Simulation summary

Compound & Space group & Case & Theory & Remark & Result \\
\hline
Lu4Cu4O4SSe3 & P4mm & - & optB86b-vdW & - & theoretical E_g 1.25 eV \\
ScNbC2 & R-3m & on the lattice of TiNbC2 & AM05 & - & DOS within ~0.2 eV of E_F 0.152 states/eV per atom; Fermi-surface average of v_F 5.323 10⁵ m/s \\
Ta2GaC & R-3m & - & LDA & - & DOS within ~0.2 eV of E_F 0.440 states/eV per atom; Fermi-surface average of v_F 5.201 10⁵ m/s \\
Sc3Si & Pm-3m & - & PBEsol & - & DOS within ~0.2 eV of E_F 1.533 states/eV per atom; Fermi-surface average of v_F 2.305 10⁵ m/s; Drude ħω_p (rms average over x, y and z) 4.096 eV; direction-averaged ρλ 8.905 10⁻¹⁶ Ω m² \\
ZnMoO4 & P2/c & +1.5% uniaxial strain along [001] & MACE-MPA-0 (machine-learned potential) & - & energy relative to the unstrained structure 1.159 meV per atom; axial stress under uniaxial loading (tensile positive) 2.172 GPa \\
L12 HfPt3 & Pm-3m & ε_biax = -2.25% in the (001) plane & LDA & - & minimum optical phonon frequency ω_min at the Γ point (imaginary modes negative) 110.8 cm-1 \\
SrHgSn & P63mc & +2% uniaxial strain along [0001] & r2SCAN & without LO-TO splitting & maximum zone-center phonon frequency (no LO-TO splitting) 135 cm-1 \\
LiCaP & P63/mmc & - & PBEsol & - & hole conductivity effective mass (directional harmonic mean) 0.252 m₀; isotropic shear modulus μ (Hill approximation) 44.44 GPa; Young's modulus (Voigt–Reuss–Hill average) 104.3 GPa; elastic constant C11 126.7 GPa; elastic constant C12 27.80 GPa \\
Ta7Pt & I4/mmm & -1.5% [100] uniaxial strain, lateral dimensions fixed & r2SCAN & - & minimum optical phonon frequency ω_min at the Γ point (imaginary modes negative) 103.2 cm-1 \\
SiGe9 & I-4m2 & +0.8% uniaxial strain along [110] & LDA & - & volume per atom 21.7 Å³/atom \\
K2HgSiSe4 & I-42m & - & HSE06 & - & minimum optical phonon frequency ω_min at the Γ point (imaginary modes negative) 38.00 cm-1 \\
KNa2AsO4 & I-42m & - & PBEsol & - & elastic constant C33 41.63 GPa; elastic constant C44 25.20 GPa; Voigt-Reuss-Hill Poisson ratio ν_VRH 0.296; speed of sound (longitudinal, polycrystalline) 4.820 km s⁻¹; transverse wave speed c_T in a polycrystalline solid 2.596 km s⁻¹; elastic Debye temperature θ_D 349.2 K \\
MgRh2NiC & P4/mmm & ε_biax = -2.4% in the (110) plane & HISS & without LO-TO splitting & maximum zone-center phonon frequency (no LO-TO splitting) 580 cm-1 \\
Au2CuSiTe4 & I-4 & - & PBEsol & - & minimum optical phonon frequency ω_min at the Γ point (imaginary modes negative) 30.83 cm-1 \\
ZnTl2Cl2 & I4/mmm & - & OFR2 & - & volume per atom 34.2 Å³/atom \\
Mg4ZnS5 & I4/m & - & HSE06 & - & enthalpy of formation -1.37 eV atom⁻¹ \\